Simulation summary

crystal & case & theory & remark & result \\
\hline
non-crystalline Ga$_2$O$_3$ & O atom (of a hydroxyl; neighbours Ga at 1.85 Å (which has 5 O), Ga at 2.01 Å (6 O); H at 1.003 Å; 1.0 Å from the defect) at interstitial H (charge -1; as a hydroxyl; nearest metals Ga at 2.4 Å, Ga at 2.5 Å, Ga at 2.7 Å, Ga at 3.3 Å and Ga at 3.3 Å) & r²SCAN ΔSCF & a learned potential made the glass; metals trap two of the electrons; includes a lasting rearrangement of the glass; without the cell's charged background, about 0.2 eV higher per unit of positive charge & O 1s core-level shift (CLS) from the mean O binding energy in the pristine film 0.40 eV \\
(101) surface of α-cristobalite SiO$_2$ with 4.9 Q³ silanols per nm² & reaction O-H* + SiH3(NEt2) → O-SiH3* + HNEt2 (first ligand exchange), 1.63 nm² cell & transition-state theory on HSE06-D3(BJ)//r²SCAN+rVV10 with a ωB97M-V cluster correction & r2SCAN+rVV10 missed its lab check on barriers & log10 of the rate constant (s⁻¹) for reaction from the adsorbed state at 100 °C 7.5; log10 of the rate constant (s⁻¹) for reaction from the adsorbed state at 200 °C 8.4; log10 of the rate constant (s⁻¹) for reaction from the adsorbed state at 300 °C 9.0; log10 of the rate constant (s⁻¹) for reaction from the adsorbed state at 400 °C 9.4 \\
amorphous mixed oxide of indium, gallium and zinc in the atomic proportions 1:2:1 & H atom (neighbours Ga at 1.56 Å (which has 3 O); nearest O at 2.59 and 2.62 Å) at interstitial H (charge -1; as H on metal; nearest metals Ga at 1.6 Å, Zn at 2.6 Å, Ga at 2.8 Å, Zn at 2.9 Å and In at 3.0 Å) & LAK on r²SCAN geometries & such values missed their lab check, which had only other elements; a learned potential made the glass; usually not the lowest form at this charge; includes a lasting rearrangement of the glass & ²H NMR quadrupolar coupling parameter C_Q 0.082 MHz; EFG tensor asymmetry 0.05 \\
magnesia (MgO) & (Na$_{\mathrm{Mg}}$ + N$_{\mathrm{O}}$) complex, charge -1, spin 1/2, about C4v symmetry & DD-PBE0 on HSE06 geometries & - & total net spin on magnesium atoms 0.04 electrons; total net spin on nitrogen atoms 0.83 electrons; total net spin on sodium atoms 0.04 electrons; total net spin on oxygen atoms 0.09 electrons \\
cubic indium sesquioxide & point defect N$_{\mathrm{O}}$, net spin 1 μB at charge 0 and 0 μB at charge -1 & HSE06 & the host also self-traps holes; such energies were too low in their lab check & photon energy of vertical emission on hole capture at charge -1, if radiative 1.00 eV \\
m-hafnium dioxide & (Sn$_{\mathrm{Hf}}$ + N$_{\mathrm{O}}$) complex, charge 0, spin 1/2, on the O site with 3 Hf at a mean 2.08 Å, about C1 symmetry & HSE06 & this charge is never the stable one & total net spin on hafnium atoms -0.01 electrons; total net spin on nitrogen atoms 0.89 electrons; total net spin on oxygen atoms 0.12 electrons; total net spin on tin atoms 0.00 electrons \\
gas-phase protolysis Cu(iPr-amd) + CH3CH(CH3)OH → Cu(CH3CH(CH3)O) + HiPr-amd & HiPr-amd: N,N'-diisopropylacetamidine, iPr-amd: N,N'-diisopropylacetamidinate & collision-limit rate theory on ωB97M-V//ωB97X-D3(BJ) & this method missed its lab check on rates; no saddle was found, and the real rate may be far lower; the pair may be trapped as a complex & log10 P$_{rxn}$ per collision (upper limit, 100 °C, high-P limit) -6.8; log10 P$_{rxn}$ per collision (upper limit, 200 °C, high-P limit) -5.3; log10 P$_{rxn}$ per collision (upper limit, 300 °C, high-P limit) -4.4; log10 P$_{rxn}$ per collision (upper limit, 400 °C, high-P limit) -3.7 \\
vapor-phase protolysis Si(CH$_3$)$_2$(N(CH$_3$)$_2$)(OH) + H$_2$O → Si(CH$_3$)(N(CH$_3$)$_2$)(OH)$_2$ + CH$_4$ & - & PBE0-D3(BJ)//ωB97X-D3(BJ) & - & heat of reaction ΔH at 298 K -110.4 kJ/mol \\